Calculated properties

Task: estimate the DFT-r2SCAN result for Ga3Zr7Hf3Sb3 (P-62m).
Answer: formation energy -0.7 eV/atom